DFT results

We ran r2SCAN meta-GGA on the neutral V_Sn defect in Sn2Au2Sr3 [No. 12] (28-atom cell) and found that its largest shift of a host atom is 0.138 Å.